{"formula": "amorphous aluminum phosphorus boron silicon oxide (P/(Al+P+B+Si) = 0.17, B/(Al+P+B+Si) = 0.14, Si/(Al+P+B+Si) = 0.08)", "xc": "r2SCAN with HSE06's shift", "remark": "a learned potential made the glass", "calculated Tauc band gap [eV]": 6.61, "real part of the refractive index at 633 nm": 1.602}
{"formula": "a-SiBON (22.5 at.% Si, 17.7 at.% B, 36.5 at.% O and 23.3 at.% N)", "xc": "r2SCAN with HSE06's shift", "remark": "a learned potential made the glass", "calculated Tauc band gap [eV]": 5.37, "real part of the refractive index at 633 nm": 1.632}